Computed values

[DFT (r2SCAN)] Rb3Cd2PdF9 (P-3m1): distance to the next valence band of its spin = 0.18 eV